First-principles data

orthorhombic Ag1 Cs1 P1 Rb1 (space group Ama2) was studied in HSE, where its formation enthalpy equals -0.3 eV/atom. Within HSE12, a (110)-oriented orthorhombic Rh2 Sn1 surface (space group Pnma) (5.0 Å slab) is found to have a calculated bandgap energy of 0.0 eV.